Calculated properties

hybrid DFT (HSE06) predicts that WMg3N4 (I4/mmm) has a calculated density of 6.60 g cm⁻³. DFT (r2SCAN) gives SnKSb (P6_3mc) a calculated density of 4.20 g cm⁻³ and an E_hull (compound itself excluded from the hull) of -42 meV/atom. r2SCAN+U gives Cs2CrCl4 (cesium tetrachlorochromate(II)) (Cmce) a calculated density of 3.36 g cm⁻³ and an E_hull (compound itself excluded from the hull) of -23 meV/atom. r2SCAN+rVV10 gives BeLiPS4 (P-42c) a calculated density of 2.05 g cm⁻³ and an E_coh of 3.86 eV atom⁻¹. DFT (r2SCAN) gives PbGa4Hf5 (P4/m) a calculated density of 11.88 g cm⁻³, an E_hull (compound itself excluded from the hull) of 85 meV/atom, an E_coh of 5.03 eV atom⁻¹ and a DOS at EF of 0.50 per eV per atom. DFT (PBE) predicts that MgLa3 (P4/mmm) has a calculated density of 5.36 g cm⁻³, an E_hull (compound itself excluded from the hull) of 12 meV/atom, an E_coh of 3.60 eV atom⁻¹ and a DOS at EF of 1.35 per eV per atom. r2SCAN+D4 predicts that alpha-bismuth monoiodide has a calculated density of 6.75 g cm⁻³ and an E_hull (compound itself excluded from the hull) of 11 meV/atom. DFT (r2SCAN) gives CrCoAg2O4 (P-3m1) a calculated density of 7.15 g cm⁻³, an E_hull (compound itself excluded from the hull) of 8 meV/atom and an E_coh of 4.49 eV atom⁻¹. DFT (r2SCAN) gives SrLaNiO4 (I4mm) a calculated density of 6.42 g cm⁻³, an E_coh of 5.76 eV atom⁻¹ and a DOS at EF of 0.07 per eV per atom. DFT (r2SCAN) predicts that Mn2Co2RhSb (P-3m1) has a calculated density of 9.24 g cm⁻³, an E_coh of 4.24 eV atom⁻¹ and a DOS at EF of 0.26 per eV per atom. DFT (r2SCAN) predicts that Al4ZrC4 (R-3m) has a calculated density of 3.85 g cm⁻³, an E_hull (compound itself excluded from the hull) of 33 meV/atom and an E_coh of 5.99 eV atom⁻¹. r2SCAN+rVV10 gives ScAlO6H6 (R3) a calculated density of 2.70 g cm⁻³, an E_hull (compound itself excluded from the hull) of 3 meV/atom and an E_coh of 4.80 eV atom⁻¹. r2SCAN+rVV10 predicts that Y4C2Cl5 (Immm) has a calculated density of 4.02 g cm⁻³, an E_hull (compound itself excluded from the hull) of 65 meV/atom, an E_coh of 5.50 eV atom⁻¹ and a DOS at EF of 0.16 per eV per atom. DFT (PBE) gives Mn3Pb2O8 (C2/m) a calculated density of 6.73 g cm⁻³, an E_hull (compound itself excluded from the hull) of -56 meV/atom and an E_coh of 4.83 eV atom⁻¹. DFT (r2SCAN) predicts that KCs3O (P6_3/mmc) has a calculated density of 2.22 g cm⁻³, an E_hull (compound itself excluded from the hull) of 20 meV/atom, an E_coh of 1.84 eV atom⁻¹ and a DOS at EF of 0.13 per eV per atom. r2SCAN+U predicts that MnUO4 (manganese uranate) (Imma) has a calculated density of 7.57 g cm⁻³ and an E_hull (compound itself excluded from the hull) of 17 meV/atom. Experimentally, MnUO4 (Imma) has a density of 7.38 g/cm³ (directly measured, about 2% below X-ray density). r2SCAN+rVV10 predicts that ScLi3Cl6 (C2) has a calculated density of 2.29 g cm⁻³, an E_hull (compound itself excluded from the hull) of 1 meV/atom and an E_coh of 3.97 eV atom⁻¹. DFT (PBE) gives Pt3Ca7 (P6_3mc) a calculated density of 4.97 g cm⁻³, an E_hull (compound itself excluded from the hull) of 32 meV/atom, an E_coh of 3.69 eV atom⁻¹ and a DOS at EF of 0.52 per eV per atom. DFT (r2SCAN) predicts that NaLiThTeO6 (P42/m) has a calculated density of 6.24 g cm⁻³ and an E_coh of 5.14 eV atom⁻¹. DFT (r2SCAN) predicts that Ho2NiPt7 (Pmm2) has a calculated density of 17.86 g cm⁻³, an E_hull (compound itself excluded from the hull) of 54 meV/atom and a DOS at EF of 0.66 per eV per atom. DFT (r2SCAN) predicts that Al6Tc (Cmcm) has a calculated density of 3.88 g cm⁻³, an E_hull (compound itself excluded from the hull) of 14 meV/atom, an E_coh of 4.25 eV atom⁻¹ and a DOS at EF of 0.22 per eV per atom. In the lab, it shows a density of 3.83 g/cm³ (X-ray). r2SCAN+rVV10 predicts that VOF (vanadium(III) oxyfluoride) (Pna2_1) has a calculated density of 4.49 g cm⁻³, an E_hull (compound itself excluded from the hull) of 58 meV/atom and an E_coh of 5.84 eV atom⁻¹. Measurements on VOF (rutile, P42/mnm) find a density of 4.46 g/cm³ (directly observed density). r2SCAN+U predicts that Cr2RbF6 (P2_12_12_1) has a calculated density of 3.30 g cm⁻³. DFT (r2SCAN) gives ordered Ba0.5Sr0.5Be2P2 (C2/m) a calculated density of 3.66 g cm⁻³, an E_hull (compound itself excluded from the hull) of 3 meV/atom and an E_coh of 4.10 eV atom⁻¹.